First-principles data

formula  space group  theory  states at the Fermi level [per eV per atom]
tetragonal ZrNbAu$_{2}$Ge$_{4}$ (zirconium niobium gold germanide)  P4mm, no. 99  r²SCAN  0.25
Ca2ZnBiN  P4/mmm  r²SCAN  0.11
hexagonal Nb$_{4}$ZnGaC$_{2}$ (niobium zinc gallium carbide)  P$\bar{6}$m2, no. 187  r²SCAN  0.37
hexagonal TiNiGa intermetallic  P$\bar{6}$m2, no. 187  r²SCAN  0.48